[transition-state theory on optB88-vdW//r²SCAN+rVV10 (no better than guessing on published processes)] pair of bare Cu(111) and, as its reference, amorphous SiO₂ with 4.1 OH/nm², initial uptake of HfI4 after the inhibitor acetylacetone (enol) (100 Pa; a layer with a one-molecule gap in each cell wherever it stays), precursor at 10 Pa (remark: r2SCAN+rVV10 missed its lab check on sticking probabilities; first steps on ideal surfaces, not a film's selectivity; one patch of a glass that a learned potential made; the reference surface relaxed to a lower form; the slab has a lower form; this approach missed its lab check on selectivity; uptake on Cu(111) may be too high): orders of magnitude by which uptake on Cu(111) is faster than on SiO₂ at 150 °C = 0.0, orders of magnitude by which uptake on Cu(111) is faster than on SiO₂ at 250 °C = 0.0, orders of magnitude by which uptake on Cu(111) is faster than on SiO₂ at 350 °C = -0.8